DFT-HSE06 gives a Mn–vacancy defect pair (Mn_Ga–V_N) in wurtzite GaN (charge 0, spin 5/2, about Cs symmetry, nucleus: Ga with 4 N at 1.91 to 1.96 Å, 3.19 Å from the atom with the most spin, mean of 2 alike) a nuclear quadrupole coupling constant (NQCC) of gallium-69 of -9.78 MHz, an EFG asymmetry (Vxx − Vyy)/Vzz of 0.52, an atomic spin population (Voronoi partitioning) of 0.010 electrons, a l = 0 projected spin population in the atom's PAW sphere of 0.002 electrons, a Np↑ − Np↓ in the atom's PAW sphere of 0.003 electrons and an integrated d spin density inside the atomic PAW sphere of 0.003 electrons.